When chalcopyrite zinc silicon diarsenide is calculated with r2SCAN+rVV10, the net magnetization is 0.00 μB/atom.

When AgB3O5 (space group Pna21) is calculated with r2SCANh, the net magnetization is 0.00 μB/atom.